DFT results

Within Tersoff (force field), GeSi7 (Pmm2) (+1% uniaxial strain along [001]) is found to have a strain energy per atom of 0.595 meV/atom and a uniaxial stress (tension positive) of 0.946 GPa.
zinc-blende cobalt mononitride (-3% uniaxial strain along [110]) was studied in PET-OMAD-S (machine-learned potential), where its strain energy per atom equals 2.831 meV/atom and its uniaxial stress (tension positive) equals -3.615 GPa.
Within rigid-ion Morse (force field), α-quartz SiO2 (P3221) (+4.5% shear strain between [1-100] and [0001]) is found to have a strain energy per atom of 4.125 meV/atom and a shear stress of 2.352 GPa.
Ga2SeS (R3m) (+1% uniaxial strain along [1-100], other dimensions held) was studied in rVV10, where its strain energy per atom equals 0.702 meV/atom and its uniaxial stress (tension positive) equals 0.930 GPa.
SnGeSTe (Pm) (-1% biaxial strain in the (100) plane) was studied in rev-vdW-DF2, where its strain energy per atom equals 0.950 meV/atom and its average in-plane normal stress (+ tensile, − compressive) equals -0.545 GPa.
Within PBEsol+D3(BJ), Mg2CdZn2Se5 (R3m) (+1.5% biaxial strain in the (0001) plane, other dimensions held) is found to have a strain energy per atom of 4.415 meV/atom and an average in-plane normal stress (+ tensile, − compressive) of 1.870 GPa.
Within r2SCAN+D4, Mg4ZnS2Se3 (Imm2) (+1.5% biaxial strain in the (001) plane) is found to have a strain energy per atom of 1.752 meV/atom and an average in-plane normal stress (+ tensile, − compressive) of 0.769 GPa.
Within DFT-PBEsol, Rb2PdS2 (Immm) (+1% uniaxial strain along [100], other dimensions held) is found to have a strain energy per atom of 0.825 meV/atom and a uniaxial stress (tension positive) of 1.028 GPa.
Sc3Al2N5 (R-3m) (+3% biaxial strain in the (0001) plane, other dimensions held) was studied in DFT-PBEsol, where its strain energy per atom equals 30.79 meV/atom and its average in-plane normal stress (+ tensile, − compressive) equals 15.40 GPa.
Cu2HgSnTe4 (I-42m) (+2.25% biaxial strain in the (001) plane) was studied in PET-MAD-S 1.6 (machine-learned potential), where its strain energy per atom equals 4.622 meV/atom and its average in-plane normal stress (+ tensile, − compressive) equals 1.091 GPa.
Within GFN1-xTB (tight binding), InGa4P3As2 (R3m) (+1% uniaxial strain along [11-20]) is found to have a strain energy per atom of 0.627 meV/atom and a uniaxial stress (tension positive) of 0.859 GPa.
Within r2SCAN+rVV10, Ge3Si6C (Cm) (+3% uniaxial strain along [001]) is found to have a strain energy per atom of 10.71 meV/atom and a uniaxial stress (tension positive) of 6.071 GPa.
Ag3TaSSe3 (R3m) (-0.75% biaxial strain in the (0001) plane) was studied in DFT-PBEsol, where its strain energy per atom equals 0.373 meV/atom and its average in-plane normal stress (+ tensile, − compressive) equals -0.259 GPa.
In5As3SO2 (Pmm2) (+1.6% uniaxial strain along [100]) was studied in DFT-PBEsol, where its strain energy per atom equals 1.444 meV/atom and its uniaxial stress (tension positive) equals 1.107 GPa.
α′-Ag3In (Pm-3m) (+2.25% shear strain between [001] and [110]) was studied in DFT-PBEsol (remark: doubtful), where its strain energy per atom equals 0.207 meV/atom.
Within r2SCAN+D3(BJ), Ga3Al3TeSe2S3 (P31m) (-2% biaxial strain in the (0001) plane) is found to have a strain energy per atom of 7.966 meV/atom and an average in-plane normal stress (+ tensile, − compressive) of -2.707 GPa.
Within HISS, niobium arsenide (NbAs) (I41md) (+2% biaxial strain in the (110) plane, other dimensions held) is found to have a strain energy per atom of 19.32 meV/atom and an average in-plane normal stress (+ tensile, − compressive) of 8.599 GPa.
MgCdSTe (P3m1) (+1% uniaxial strain along [0001], other dimensions held) was studied in optPBE-vdW, where its strain energy per atom equals 0.541 meV/atom and its uniaxial stress (tension positive) equals 0.711 GPa.
InAl3As2Sb2 (R3m) (-3% biaxial strain in the (0001) plane) was studied in DFT-r2SCAN, where its strain energy per atom equals 21.36 meV/atom and its average in-plane normal stress (+ tensile, − compressive) equals -4.320 GPa.
Within PET-OMat-S (machine-learned potential), alpha-iron disilicide (+2% uniaxial strain along [001], other dimensions held) is found to have a strain energy per atom of 6.896 meV/atom and a uniaxial stress (tension positive) of 8.591 GPa.
TaPd2 (Cmcm) (+1.6% biaxial strain in the (001) plane) was studied in DFT-r2SCAN (remark: doubtful), where its strain energy per atom equals 10.53 meV/atom and its average in-plane normal stress (+ tensile, − compressive) equals 6.215 GPa.
1T-hafnium diselenide (+1% uniaxial strain along [0001]) was studied in rev-vdW-DF2, where its strain energy per atom equals -0.053 meV/atom and its uniaxial stress (tension positive) equals 0.328 GPa.
ScGe2 (Cmcm) (-1% biaxial strain in the (001) plane) was studied in PET-OMat-S (machine-learned potential), where its strain energy per atom equals 1.794 meV/atom and its average in-plane normal stress (+ tensile, − compressive) equals -1.495 GPa.
Within DFT-PBEsol, In3Al2As5 (R3m) (+3% uniaxial strain along [0001]) is found to have a strain energy per atom of 7.322 meV/atom and a uniaxial stress (tension positive) of 3.001 GPa.
InSbSSe2 (P3m1) (+1.5% shear strain between [11-20] and [1-100]) was studied in DFT (LDA), where its strain energy per atom equals 0.484 meV/atom and its shear stress equals 0.424 GPa.
gallium niobate (GaNbO4) (I-4) (+2% uniaxial strain along [110]) was studied in WC, where its strain energy per atom equals 0.448 meV/atom and its uniaxial stress (tension positive) equals 0.301 GPa.
CaZr2TeO8 (Cmmm) (-3% biaxial strain in the (001) plane) was studied in DFT-PBEsol, where its strain energy per atom equals 22.71 meV/atom and its average in-plane normal stress (+ tensile, − compressive) equals -9.760 GPa.
SrLaAsS (R3m) (+5.4% shear strain between [11-20] and [0001]) was studied in DFT-r2SCAN, where its strain energy per atom equals 11.21 meV/atom and its shear stress equals 2.288 GPa.
Within r2SCAN+D4, Ca4N2ClI (R-3m) (-1.2% biaxial strain in the (11-20) plane) is found to have a strain energy per atom of 2.490 meV/atom and an average in-plane normal stress (+ tensile, − compressive) of -1.644 GPa.
In3BN3P (P3m1) (-2% biaxial strain in the (11-20) plane) was studied in N12, where its strain energy per atom equals 10.59 meV/atom and its average in-plane normal stress (+ tensile, − compressive) equals -5.750 GPa.
Ba3Lu4O9 (R3) (+1.5% uniaxial strain along [1-100], other dimensions held) was studied in PET-OMat-S (machine-learned potential), where its strain energy per atom equals 2.370 meV/atom and its uniaxial stress (tension positive) equals 3.013 GPa.
V4CrFe (P4/mmm) (-1% biaxial strain in the (001) plane) was studied in PET-OMAD-S (machine-learned potential), where its strain energy per atom equals 2.935 meV/atom and its average in-plane normal stress (+ tensile, − compressive) equals -3.956 GPa.